Mn1 Pt2 Ta1 [P4/mmm, #123], neutral Mn vacancy defect (Vac_Mn), 32-site supercell by GGA-PBEsol → average DOS within approximately ±0.4 eV of the Fermi level 0.509 states/eV per atom, spin polarisation of the electronic states near the Fermi level -37.89 %, total spin magnetic moment of the cell 12.11 μ_B, maximum atom-resolved spin moment 2.293 μ_B
In1 Ru1 Sc1 (110) surface [I4mm, #107], 9.5 Å thick by r2SCAN+D3(BJ) → electron work function 4.18 eV